FeGa3 [P42/mnm], (001) surface, 9.7 Å film / PBE (remark: doubtful) / workfunction 4.49 eV
(101̄0) thallium monoselenide surface [P6₃/mmc], 4.5 Å film / PBE / workfunction 5.26 eV
ZrTiSi4 [F222], (110) surface, 4.2 Å film / PBEsol / workfunction 3.66 eV
TaAsBr, neutral Br vacancy in a sheet, 36-atom cell / r2SCAN (remark: doubtful) / workfunction 3.93 eV
(101̄0) Mo₂Nb surface [P3̄m1], 10.5 Å film / AM05 (remark: doubtful: the cells may differ in a second way, such as a distortion that only some of them made, so their differences needn't come from the stated change) / workfunction 3.72 eV
(1 1 0) B2 cobalt monoaluminide surface, 10.1 Å film / RPBE / workfunction 4.76 eV
MoP4 [C2/c], (001) surface, 5.4 Å film / PBEsol / workfunction 5.02 eV
(0 1 0) Mo₂W surface [Fmmm], 8.9 Å film / PBE / workfunction 4.68 eV
Sn₄Au, slab cut parallel to the (001) plane, about 10 Å thick, with Pd for the outermost Sn / PBEsol / workfunction 4.56 eV
(0 1 0) TiZrSi₂ surface [Pmc2₁], 5.2 Å film / PBE / workfunction 3.91 eV
(0 0 1) Mo₂Ti surface [Fmmm], 19.7 Å film / LDA / workfunction 4.78 eV
ScTaS6 [Pm], sheet, 1 layer / r²SCAN+D3(BJ) (remark: doubtful) / workfunction 4.38 eV